Relaxed structures from a DFT study of the reaction O-H* + (O)2GaEt* → (O)3Ga* + C2H6 (later ligand exchange; following O-H* + GaEt3 → O-GaEt2* + C2H6 and then O-H* + O-GaEt2* → (O)2GaEt* + C2H6; the grafted Ga is bonded to two O and one OH of the surface) on hydroxylated α-Al2O3(0001), with 15.3 bridging OH per nm²

They can include metastable forms, forms that only their symmetry keeps from distorting, and reference structures, such as a clean host or a free molecule. Many lattices were held, and may come from another functional. Learned potentials proposed many of the starting structures, and made any amorphous part.

A slab (49 Al, 2 C, 1 Ga, 24 H and 84 O atoms), relaxed in r2SCAN+rVV10 with the first 35 atoms held:
160
Lattice="12.5758 0 0 -6.2879 10.891 0 0 0 25" pbc="T T F"
Al 0.001 0 6
Al 8.085 1.556 6
Al 3.594 3.112 6
Al -0.897 4.668 6
Al 7.187 6.224 6
Al 2.696 7.78 6
Al -1.796 9.335 6
O 11.002 0.59 6.137
O 1.299 1.069 6.137
O 3.871 1.453 6.137
O 6.511 2.146 6.137
O 9.383 2.625 6.137
O -0.621 3.009 6.137
O 2.019 3.702 6.137
O 4.892 4.181 6.137
O 7.464 4.565 6.137
O -2.472 5.258 6.137
O 0.401 5.737 6.137
O 2.972 6.121 6.137
O 5.612 6.814 6.137
O -4.091 7.293 6.137
O -1.519 7.677 6.137
O 1.121 8.369 6.137
O 3.994 8.848 6.137
O 6.565 9.233 6.137
O -3.37 9.925 6.137
O -0.498 10.404 6.137
O 2.074 10.788 6.137
Al 5.39 1.038 7.002
Al 0.899 2.594 7.002
Al 8.984 4.149 7.002
Al 4.492 5.705 7.002
Al 0.001 7.261 7.002
Al -4.49 8.817 7.002
Al 3.594 10.373 7.002
Al 2.694 0.52 7.278
Al 10.781 2.077 7.278
Al 6.288 3.633 7.278
Al 1.796 5.188 7.281
Al -2.694 6.74 7.279
Al 5.39 8.296 7.278
Al 0.899 9.853 7.277
O 4.277 0.068 8.284
O 6.786 0.558 8.28
O 9.601 0.932 8.273
O -0.215 1.622 8.277
O 2.296 2.115 8.28
O 5.103 2.486 8.28
O 7.867 3.178 8.278
O 10.382 3.67 8.277
O 0.613 4.042 8.277
O 3.376 4.735 8.277
O 5.889 5.226 8.274
O 8.7 5.598 8.276
O -1.116 6.294 8.282
O 1.395 6.785 8.276
O 4.21 7.156 8.275
O 6.974 7.844 8.28
O -3.092 8.336 8.278
O -0.287 8.715 8.275
O 2.482 9.402 8.277
O 4.994 9.893 8.274
O -4.772 10.266 8.277
Al 0.005 0.001 9.142
Al 8.09 1.558 9.143
Al 3.587 3.118 9.148
Al -1.795 9.33 9.14
Al -0.896 4.668 9.161
Al 7.188 6.217 9.152
Al 2.696 7.776 9.154
Al 5.383 1.044 9.606
Al 0.896 2.606 9.61
Al 8.983 4.152 9.607
Al 4.485 5.708 9.608
Al -0.002 7.252 9.613
Al -4.495 8.804 9.607
Al 3.599 10.367 9.597
O 8.37 0.133 10.444
O 1.291 8.285 10.447
O 11.185 0.469 10.459
O 1.103 0.966 10.465
O 3.86 1.678 10.469
O 6.692 2.03 10.468
O 9.194 2.519 10.461
O -0.625 3.218 10.466
O 2.195 3.598 10.479
O 4.71 4.071 10.451
O 7.461 4.783 10.458
O -2.288 5.135 10.462
O 0.206 5.622 10.459
O 2.971 6.353 10.451
O 5.802 6.696 10.459
O 8.307 7.178 10.467
O -1.513 7.914 10.481
O 3.806 8.743 10.46
O 6.563 9.45 10.458
O -3.191 9.822 10.453
O -0.684 10.304 10.482
Al 0.933 9.873 11.327
Al 2.678 0.525 11.372
Al 10.78 2.063 11.378
Al 6.288 3.629 11.383
Al -2.675 6.718 11.415
Al 5.389 8.28 11.387
Al 1.793 5.238 11.451
Al 8.063 1.585 11.711
Al 3.578 3.154 11.701
Al -0.921 4.673 11.733
Al 7.166 6.238 11.719
Al 2.683 7.788 11.73
Al -1.851 9.361 11.692
Al 6.249 10.874 11.706
O 4.234 7.312 12.544
O 6.957 0.42 12.612
H 4.786 0.646 12.629
O 9.598 1.087 12.56
O -0.435 1.495 12.634
H 0.389 2 12.614
O 2.402 2.043 12.616
O 5.102 2.639 12.564
O 7.657 3.092 12.625
O 10.538 3.518 12.607
H 8.406 3.715 12.643
O 3.177 4.641 12.612
O 6.041 5.1 12.604
O 8.694 5.752 12.566
O -1.341 6.186 12.61
O 1.581 6.703 12.571
O 6.77 7.763 12.621
O -2.966 8.236 12.587
H 7.534 8.365 12.624
O 2.265 9.331 12.599
O 5.13 9.758 12.601
H 3.025 9.94 12.633
O -4.77 10.447 12.554
O -2.231 10.889 12.619
O 0.609 4.349 12.652
H 3.885 5.3 12.693
O -0.313 8.921 12.68
H 1.06 3.58 13.008
H 7.459 0.13 13.382
H 2.798 1.758 13.446
H -1.632 3.267 13.441
H 6.445 4.822 13.431
Ga 0.043 7.057 13.431
H -0.253 9.537 13.421
H 5.511 9.462 13.432
H 9.765 1.376 13.458
H 5.253 2.942 13.461
H 8.911 5.946 13.478
H 4.355 7.489 13.477
H -2.704 8.015 13.484
H -4.61 10.673 13.471
H -1.839 8.697 15.341
C -0.107 7.356 15.361
H -2.252 6.984 15.502
H 0.614 8.129 15.653
C -1.52 7.748 15.793
H 0.208 6.441 15.872
H -1.612 7.878 16.877

A slab (49 Al, 2 C, 1 Ga, 24 H and 84 O atoms), relaxed in r2SCAN+rVV10 with the first 35 atoms held:
160
Lattice="12.5758 0 0 -6.2879 10.891 0 0 0 25" pbc="T T F"
Al 0.001 0 6
Al 8.085 1.556 6
Al 3.594 3.112 6
Al -0.897 4.668 6
Al 7.187 6.224 6
Al 2.696 7.78 6
Al -1.796 9.335 6
O 11.002 0.59 6.137
O 1.299 1.069 6.137
O 3.871 1.453 6.137
O 6.511 2.146 6.137
O 9.383 2.625 6.137
O -0.621 3.009 6.137
O 2.019 3.702 6.137
O 4.892 4.181 6.137
O 7.464 4.565 6.137
O -2.472 5.258 6.137
O 0.401 5.737 6.137
O 2.972 6.121 6.137
O 5.612 6.814 6.137
O -4.091 7.293 6.137
O -1.519 7.677 6.137
O 1.121 8.369 6.137
O 3.994 8.848 6.137
O 6.565 9.233 6.137
O -3.37 9.925 6.137
O -0.498 10.404 6.137
O 2.074 10.788 6.137
Al 5.39 1.038 7.002
Al 0.899 2.594 7.002
Al 8.984 4.149 7.002
Al 4.492 5.705 7.002
Al 0.001 7.261 7.002
Al -4.49 8.817 7.002
Al 3.594 10.373 7.002
Al 2.696 0.519 7.278
Al 10.779 2.075 7.279
Al 6.289 3.631 7.278
Al 1.798 5.187 7.28
Al -2.695 6.742 7.279
Al 5.39 8.298 7.278
Al 0.899 9.855 7.28
O 4.273 0.069 8.279
O 6.785 0.558 8.275
O 9.597 0.93 8.277
O -0.215 1.626 8.277
O 2.294 2.12 8.278
O 5.105 2.488 8.276
O 7.87 3.175 8.279
O 10.382 3.669 8.277
O 0.613 4.051 8.286
O 3.377 4.736 8.275
O 5.892 5.226 8.272
O 8.704 5.598 8.276
O -1.112 6.289 8.283
O 1.396 6.784 8.28
O 4.211 7.155 8.274
O 6.975 7.845 8.277
O -3.088 8.338 8.281
O -0.287 8.71 8.278
O 2.477 9.397 8.282
O 4.992 9.894 8.272
O -4.772 10.268 8.276
Al 0.001 0.001 9.14
Al 3.593 3.118 9.145
Al 7.191 6.218 9.147
Al 8.084 1.55 9.155
Al -0.903 4.666 9.161
Al 2.7 7.773 9.157
Al -1.794 9.341 9.16
Al 5.386 1.044 9.607
Al 0.901 2.606 9.609
Al 8.98 4.141 9.607
Al 4.494 5.707 9.606
Al 0 7.264 9.581
Al -4.487 8.811 9.604
Al 3.584 10.37 9.606
O 4.715 4.072 10.448
O 8.356 0.124 10.458
O 11.187 0.468 10.457
O 1.105 0.968 10.46
O 3.859 1.686 10.46
O 6.696 2.035 10.461
O 9.199 2.514 10.465
O -0.623 3.223 10.466
O 2.201 3.603 10.474
O 7.464 4.784 10.456
O -2.285 5.129 10.465
O 0.212 5.655 10.502
O 2.983 6.352 10.453
O 5.808 6.698 10.455
O 8.303 7.179 10.459
O -1.513 7.887 10.48
O 1.287 8.266 10.477
O 3.819 8.741 10.454
O 6.569 9.453 10.452
O -3.186 9.815 10.461
O -0.697 10.306 10.461
Al 2.684 0.526 11.366
Al 10.778 2.053 11.381
Al 6.294 3.624 11.382
Al 1.83 5.22 11.447
Al -2.704 6.72 11.39
Al 5.411 8.288 11.381
Al 0.888 9.875 11.412
Al 8.066 1.572 11.728
Al 3.588 3.144 11.699
Al -0.922 4.643 11.736
Al 7.159 6.234 11.715
Al 2.733 7.813 11.727
Al -1.82 9.393 11.738
Al 6.257 10.879 11.704
O 4.268 7.313 12.541
O 4.029 0.033 12.614
O 6.919 0.465 12.582
O 9.611 1.079 12.556
O -0.425 1.502 12.628
H 0.403 2.002 12.606
O 2.393 2.056 12.609
O 5.109 2.648 12.562
O 7.665 3.097 12.623
O 10.54 3.511 12.618
H 8.415 3.717 12.64
O 0.623 4.353 12.633
O 3.196 4.635 12.612
O 6.043 5.099 12.605
O 8.69 5.753 12.562
O -1.376 6.159 12.636
O 1.671 6.692 12.63
O 6.788 7.765 12.615
O -2.956 8.232 12.585
H 7.556 8.364 12.614
O -0.306 9 12.645
O 2.286 9.335 12.6
O 5.146 9.76 12.598
H 3.016 9.977 12.64
O -4.767 10.45 12.55
H 4.798 0.632 12.651
H 3.914 5.285 12.694
Ga 0.013 7.26 12.754
H 1.064 3.599 13.032
H 7.148 0.111 13.445
H 2.794 1.75 13.43
H -1.635 3.236 13.448
H 6.455 4.812 13.425
H 5.531 9.465 13.428
H 9.77 1.315 13.47
H 5.255 2.944 13.461
H 8.877 5.982 13.473
H 4.388 7.501 13.471
H -2.691 8.024 13.484
H -4.591 10.667 13.465
H -1.682 5.356 14.973
H 0.673 6.237 14.967
H -0.494 7.592 15.127
C -0.099 6.682 15.605
C -1.21 5.685 15.902
H -0.814 4.802 16.409
H -1.979 6.119 16.548
H 0.405 7.029 16.511

A slab (49 Al, 1 Ga, 18 H and 84 O atoms), relaxed in r2SCAN+rVV10 with the first 35 atoms held:
152
Lattice="12.5758 0 0 -6.2879 10.891 0 0 0 25" pbc="T T F"
Al 0.001 0 6
Al 8.085 1.556 6
Al 3.594 3.112 6
Al -0.897 4.668 6
Al 7.187 6.224 6
Al 2.696 7.78 6
Al -1.796 9.335 6
O 11.002 0.59 6.137
O 1.299 1.069 6.137
O 3.871 1.453 6.137
O 6.511 2.146 6.137
O 9.383 2.625 6.137
O -0.621 3.009 6.137
O 2.019 3.702 6.137
O 4.892 4.181 6.137
O 7.464 4.565 6.137
O -2.472 5.258 6.137
O 0.401 5.737 6.137
O 2.972 6.121 6.137
O 5.612 6.814 6.137
O -4.091 7.293 6.137
O -1.519 7.677 6.137
O 1.121 8.369 6.137
O 3.994 8.848 6.137
O 6.565 9.233 6.137
O -3.37 9.925 6.137
O -0.498 10.404 6.137
O 2.074 10.788 6.137
Al 5.39 1.038 7.002
Al 0.899 2.594 7.002
Al 8.984 4.149 7.002
Al 4.492 5.705 7.002
Al 0.001 7.261 7.002
Al -4.49 8.817 7.002
Al 3.594 10.373 7.002
Al 2.697 0.52 7.278
Al 10.778 2.076 7.28
Al 6.29 3.63 7.279
Al 1.799 5.185 7.278
Al -2.696 6.742 7.279
Al 5.391 8.298 7.279
Al 0.9 9.857 7.28
O 4.276 0.067 8.275
O 6.79 0.557 8.276
O 9.596 0.927 8.278
O -0.217 1.627 8.278
O 2.296 2.119 8.271
O 5.109 2.487 8.272
O 7.87 3.178 8.278
O 10.381 3.671 8.277
O 0.613 4.053 8.285
O 3.379 4.734 8.275
O 5.891 5.229 8.274
O 8.702 5.602 8.276
O -1.111 6.288 8.282
O 1.397 6.783 8.281
O 4.209 7.155 8.276
O 6.973 7.848 8.28
O -3.086 8.337 8.284
O -0.286 8.708 8.281
O 2.475 9.394 8.285
O 4.99 9.893 8.277
O -4.774 10.266 8.276
Al 0 0.004 9.141
Al 3.598 3.11 9.146
Al 8.085 1.555 9.165
Al -0.906 4.664 9.162
Al 7.19 6.221 9.152
Al 2.701 7.771 9.155
Al -1.794 9.344 9.159
Al 5.397 1.042 9.607
Al 0.901 2.604 9.606
Al 8.975 4.147 9.61
Al 4.497 5.697 9.605
Al -0.005 7.259 9.566
Al -4.491 8.818 9.608
Al 3.587 10.375 9.607
O 1.118 0.965 10.444
O 3.871 1.678 10.447
O 8.364 0.109 10.467
O 11.186 0.481 10.463
O 6.707 2.026 10.461
O 9.197 2.516 10.457
O -0.619 3.245 10.461
O 2.21 3.59 10.458
O 4.718 4.067 10.451
O 7.46 4.796 10.456
O -2.29 5.145 10.465
O 0.209 5.659 10.502
O 2.977 6.335 10.455
O 5.799 6.706 10.456
O 8.293 7.189 10.465
O -1.505 7.877 10.492
O 1.276 8.243 10.493
O 3.804 8.737 10.463
O 6.562 9.466 10.463
O -3.182 9.814 10.461
O -0.689 10.301 10.456
Al 2.696 0.528 11.374
Al 10.78 2.089 11.391
Al 6.305 3.618 11.381
Al 1.826 5.164 11.424
Al -2.722 6.725 11.401
Al 5.397 8.307 11.371
Al 0.897 9.878 11.417
Al -0.005 0.043 11.7
Al 3.593 3.119 11.707
Al -0.94 4.66 11.745
Al 7.14 6.251 11.723
Al 2.711 7.744 11.726
Al -1.816 9.395 11.737
Al 8.099 1.563 11.751
O 4.263 7.334 12.54
O 4.046 0.018 12.615
O 6.953 0.453 12.592
O 9.642 1.21 12.625
O -0.4 1.558 12.595
O 2.439 2.006 12.584
H 0.348 2.18 12.635
O 5.129 2.64 12.553
O 7.669 3.104 12.606
O 10.495 3.554 12.58
H 8.435 3.704 12.637
O 0.62 4.221 12.574
O 3.19 4.615 12.615
O 6.034 5.106 12.608
O 8.672 5.78 12.567
O 1.641 6.62 12.643
Ga 0.003 7.272 12.62
O 6.756 7.8 12.611
O -2.951 8.237 12.583
H 7.522 8.402 12.622
O -0.297 9.009 12.64
O 2.268 9.262 12.621
O 5.093 9.841 12.605
O -4.775 10.438 12.56
H 4.806 0.627 12.655
H 3.924 5.247 12.684
O -1.381 6.162 12.667
H 3.1 9.747 12.661
H 10.06 0.383 12.882
H 2.817 1.731 13.423
H 10.72 3.181 13.436
H 6.451 4.808 13.422
H 5.468 9.537 13.439
H 7.182 0.126 13.466
H 5.292 2.898 13.462
H 0.863 4.466 13.469
H 8.88 5.97 13.482
H 4.41 7.439 13.479
H -2.69 8.038 13.485
H -4.614 10.725 13.459

A slab (49 Al, 1 Ga, 18 H and 84 O atoms), relaxed in r2SCAN+rVV10 with the first 35 atoms held:
152
Lattice="12.5758 0 0 -6.2879 10.891 0 0 0 25" pbc="T T F"
Al 0.001 0 6
Al 8.085 1.556 6
Al 3.594 3.112 6
Al -0.897 4.668 6
Al 7.187 6.224 6
Al 2.696 7.78 6
Al -1.796 9.335 6
O 11.002 0.59 6.137
O 1.299 1.069 6.137
O 3.871 1.453 6.137
O 6.511 2.146 6.137
O 9.383 2.625 6.137
O -0.621 3.009 6.137
O 2.019 3.702 6.137
O 4.892 4.181 6.137
O 7.464 4.565 6.137
O -2.472 5.258 6.137
O 0.401 5.737 6.137
O 2.972 6.121 6.137
O 5.612 6.814 6.137
O -4.091 7.293 6.137
O -1.519 7.677 6.137
O 1.121 8.369 6.137
O 3.994 8.848 6.137
O 6.565 9.233 6.137
O -3.37 9.925 6.137
O -0.498 10.404 6.137
O 2.074 10.788 6.137
Al 5.39 1.038 7.002
Al 0.899 2.594 7.002
Al 8.984 4.149 7.002
Al 4.492 5.705 7.002
Al 0.001 7.261 7.002
Al -4.49 8.817 7.002
Al 3.594 10.373 7.002
Al 2.696 0.52 7.278
Al 10.779 2.074 7.28
Al 6.289 3.631 7.278
Al 1.799 5.185 7.279
Al -2.696 6.743 7.279
Al 5.391 8.298 7.28
Al 0.9 9.856 7.279
O 4.275 0.069 8.275
O 6.787 0.558 8.274
O 9.597 0.929 8.277
O -0.216 1.626 8.279
O 2.294 2.12 8.273
O 5.107 2.488 8.273
O 7.871 3.176 8.278
O 10.381 3.669 8.278
O 0.612 4.053 8.286
O 3.377 4.736 8.275
O 5.891 5.227 8.273
O 8.703 5.599 8.276
O -1.112 6.287 8.282
O 1.396 6.785 8.282
O 4.21 7.154 8.275
O 6.976 7.846 8.277
O -3.084 8.336 8.284
O -0.287 8.708 8.28
O 2.474 9.394 8.287
O 4.99 9.893 8.275
O -4.772 10.267 8.275
Al 0.002 0 9.147
Al 3.594 3.114 9.147
Al 7.19 6.221 9.15
Al 8.085 1.551 9.155
Al -0.906 4.663 9.16
Al 2.705 7.772 9.162
Al -1.795 9.347 9.16
Al 5.389 1.045 9.606
Al 0.899 2.6 9.61
Al 8.975 4.143 9.607
Al 4.495 5.704 9.608
Al -0.002 7.262 9.562
Al -4.489 8.816 9.607
Al 3.586 10.37 9.611
O 3.865 1.682 10.449
O 8.357 0.123 10.458
O 11.189 0.474 10.459
O 1.11 0.965 10.454
O 6.699 2.036 10.459
O 9.199 2.515 10.464
O -0.622 3.237 10.468
O 2.204 3.597 10.461
O 4.712 4.072 10.451
O 7.46 4.788 10.457
O -2.291 5.136 10.467
O 0.208 5.661 10.502
O 2.979 6.345 10.457
O 5.804 6.703 10.457
O 8.299 7.183 10.461
O -1.501 7.874 10.495
O 1.273 8.25 10.497
O 3.81 8.736 10.458
O 6.569 9.458 10.455
O -3.181 9.812 10.461
O -0.694 10.305 10.453
Al 2.689 0.53 11.377
Al 10.778 2.056 11.386
Al 6.29 3.626 11.383
Al 1.83 5.183 11.425
Al -2.72 6.721 11.4
Al 5.408 8.302 11.385
Al 0.892 9.884 11.416
Al 12.558 0.018 11.715
Al 8.067 1.578 11.73
Al 3.58 3.127 11.709
Al -0.944 4.652 11.737
Al 7.148 6.24 11.719
Al 2.727 7.786 11.742
Al -1.821 9.399 11.739
O 4.266 7.316 12.548
O 4.043 0.023 12.616
O 6.923 0.469 12.583
O 9.609 1.081 12.556
O -0.418 1.538 12.62
O 2.428 2.012 12.586
H 0.339 2.151 12.645
O 5.117 2.648 12.556
O 7.664 3.103 12.621
O 10.516 3.52 12.614
H 8.416 3.72 12.641
O 0.616 4.234 12.581
O 3.184 4.625 12.617
O 6.035 5.103 12.605
O 8.68 5.758 12.565
O 1.646 6.646 12.639
Ga -0.001 7.277 12.581
O 6.78 7.772 12.616
O -2.949 8.23 12.586
H 7.541 8.379 12.625
O -0.303 9.015 12.641
O 2.283 9.319 12.601
O 5.146 9.78 12.596
H 3.024 9.948 12.645
O -4.765 10.438 12.557
H 4.806 0.628 12.653
H 3.908 5.268 12.69
O -1.38 6.155 12.661
H 7.147 0.116 13.448
H 2.811 1.733 13.423
H -1.662 3.232 13.441
H 6.444 4.811 13.425
H 5.52 9.488 13.432
H 9.774 1.306 13.472
H 5.269 2.918 13.462
H 0.861 4.506 13.468
H 8.873 5.985 13.475
H 4.399 7.492 13.479
H -2.671 8.029 13.483
H -4.599 10.706 13.461

A slab (49 Al, 1 Ga, 18 H and 84 O atoms), relaxed in r2SCAN+rVV10 with the first 35 atoms held:
152
Lattice="12.5758 0 0 -6.2879 10.891 0 0 0 25" pbc="T T F"
Al 0.001 0 6
Al 8.085 1.556 6
Al 3.594 3.112 6
Al -0.897 4.668 6
Al 7.187 6.224 6
Al 2.696 7.78 6
Al -1.796 9.335 6
O 11.002 0.59 6.137
O 1.299 1.069 6.137
O 3.871 1.453 6.137
O 6.511 2.146 6.137
O 9.383 2.625 6.137
O -0.621 3.009 6.137
O 2.019 3.702 6.137
O 4.892 4.181 6.137
O 7.464 4.565 6.137
O -2.472 5.258 6.137
O 0.401 5.737 6.137
O 2.972 6.121 6.137
O 5.612 6.814 6.137
O -4.091 7.293 6.137
O -1.519 7.677 6.137
O 1.121 8.369 6.137
O 3.994 8.848 6.137
O 6.565 9.233 6.137
O -3.37 9.925 6.137
O -0.498 10.404 6.137
O 2.074 10.788 6.137
Al 5.39 1.038 7.002
Al 0.899 2.594 7.002
Al 8.984 4.149 7.002
Al 4.492 5.705 7.002
Al 0.001 7.261 7.002
Al -4.49 8.817 7.002
Al 3.594 10.373 7.002
Al 2.696 0.52 7.278
Al 10.779 2.074 7.28
Al 6.289 3.631 7.279
Al 1.799 5.185 7.279
Al -2.696 6.743 7.278
Al 5.391 8.298 7.28
Al 0.9 9.857 7.279
O 4.275 0.069 8.275
O 6.787 0.558 8.274
O 9.597 0.929 8.276
O -0.216 1.626 8.278
O 2.294 2.12 8.273
O 5.107 2.489 8.273
O 7.871 3.177 8.279
O 10.38 3.669 8.277
O 0.612 4.053 8.286
O 3.377 4.736 8.275
O 5.892 5.227 8.273
O 8.703 5.599 8.277
O -1.112 6.287 8.282
O 1.396 6.785 8.282
O 4.21 7.154 8.275
O 6.976 7.846 8.277
O -3.085 8.336 8.284
O -0.287 8.708 8.28
O 2.474 9.395 8.286
O 4.99 9.893 8.275
O -4.772 10.267 8.275
Al 0.002 0 9.146
Al 3.595 3.114 9.147
Al 8.085 1.551 9.156
Al -0.907 4.662 9.16
Al 7.19 6.221 9.15
Al 2.705 7.772 9.162
Al -1.795 9.346 9.159
Al 5.389 1.045 9.606
Al 0.9 2.601 9.609
Al 8.975 4.143 9.608
Al 4.495 5.703 9.608
Al -0.002 7.262 9.563
Al -4.489 8.815 9.607
Al 3.587 10.371 9.611
O 3.865 1.682 10.449
O 8.357 0.123 10.458
O 11.189 0.474 10.459
O 1.11 0.966 10.454
O 6.699 2.036 10.459
O 9.199 2.515 10.463
O -0.622 3.237 10.467
O 2.205 3.597 10.46
O 4.712 4.072 10.451
O 7.46 4.788 10.458
O -2.291 5.136 10.467
O 0.209 5.662 10.503
O 2.979 6.345 10.458
O 5.804 6.703 10.457
O 8.3 7.182 10.461
O -1.502 7.874 10.494
O 1.274 8.25 10.495
O 3.811 8.736 10.458
O 6.569 9.459 10.455
O -3.181 9.812 10.461
O -0.694 10.304 10.453
Al 2.69 0.529 11.376
Al 10.778 2.056 11.385
Al 6.29 3.625 11.384
Al 1.83 5.184 11.425
Al -2.719 6.72 11.399
Al 5.409 8.302 11.385
Al 0.892 9.883 11.415
Al 12.558 0.018 11.714
Al 8.067 1.577 11.731
Al 3.58 3.127 11.708
Al -0.942 4.652 11.737
Al 7.149 6.24 11.719
Al 2.728 7.787 11.741
Al -1.82 9.397 11.738
O 4.267 7.316 12.548
O 4.044 0.022 12.614
O 6.923 0.467 12.583
O 9.609 1.081 12.555
O -0.418 1.538 12.618
O 2.43 2.011 12.588
H 0.339 2.15 12.643
O 5.116 2.648 12.557
O 7.664 3.102 12.621
O 10.517 3.519 12.613
H 8.417 3.719 12.641
O 0.618 4.231 12.578
O 3.184 4.624 12.617
O 6.035 5.103 12.606
O 8.681 5.757 12.565
O 1.648 6.647 12.64
Ga 0.001 7.273 12.587
O 6.78 7.772 12.617
O -2.949 8.23 12.585
H 7.541 8.38 12.626
O -0.302 9.011 12.64
O 2.283 9.319 12.601
O 5.147 9.78 12.596
H 3.024 9.949 12.645
O -4.766 10.44 12.558
H 4.807 0.627 12.653
H 3.908 5.268 12.691
O -1.379 6.154 12.662
H 7.146 0.114 13.448
H 2.817 1.731 13.422
H -1.662 3.23 13.44
H 6.442 4.814 13.428
H 5.523 9.49 13.431
H 9.776 1.306 13.471
H 5.261 2.925 13.463
H 0.867 4.49 13.468
H 8.877 5.98 13.475
H 4.4 7.497 13.479
H -2.676 8.031 13.483
H -4.604 10.718 13.461
